Computed values

bare Si(001)-2×1, band of the rock of SiH3 bonded to C (mixed with the motion of the slab's own bonds; skeletal bend at C bonded to four Si; the lower in wavenumber of 2 such; one mode per cell) at the reacting site after the step SiH4(g) → SiH3* + H* (at the two atoms of one dimer (bare Si and bare C)), 2.4 nm² cell by r2SCAN+rVV10 (remark: not checked against measurements; this method's intensities are noisy on Si and Ge, and weak ones by twofold or more; the structure has an imaginary mode, so may not be a minimum; the product may have lower forms) -> per-cell infrared absorption intensity for light polarized normal to the surface 0.1 km/mol
α-cristobalite SiO2(101) surface with 4.9 single silanol groups per nm², band of the symmetric C-H stretch of CH3 bonded to Si (2 modes per cell) at the reacting site after the step O-H* + SiMe3Cl → O-SiMe2Cl* + CH4, 1.6 nm² cell by r2SCAN+rVV10 (remark: not checked against measurements; the product may have lower forms) -> per-cell infrared absorption intensity for light polarized normal to the surface 1.1 km/mol